Crystal & Space group & Functional & Remark & Electron effective mass [m_e] \\
\hline
Ag$_2$ZnSiTe$_4$ & I-4, tetragonal & HSE06 & - & 0.13 \\
Mo$_3$Te$_2$SSe$_3$ & Cm, monoclinic & rVV10 & doubtful & 0.65 \\